| compound | space group | functional | remark | formation energy [eV per atom] |
|---|---|---|---|---|
| tetragonal Mn2Tc2O7 | I41/amd, No. 141 | PBE+U | - | -1.9 |
| trigonal SnGe2S3 | P3m1, No. 156 | LDA | - | -0.4 |
| ZrP2 | Pnma | MACE-MPA-0 (machine-learned potential) | - | -0.9 |
| hexagonal AlB5N6 | P-6m2, No. 187 | r2SCAN+D3(BJ) | doubtful: it includes the strain energy of another functional's geometry | -0.8 |
| cubic Ag2Pb | Fm-3m, No. 225 | r²SCAN | - | 0.3 |
| monoclinic Ru2GeSi | P21, No. 4 | rev-vdW-DF2 | doubtful: it includes the strain energy of another functional's geometry | -0.4 |
| rhombohedral TiBiCo2O6 | R3, No. 146 | r²SCAN | doubtful: it includes the strain energy of another functional's geometry | -1.7 |
| tetragonal LaAuAl3 | I4mm, No. 107 | PBE | - | -0.7 |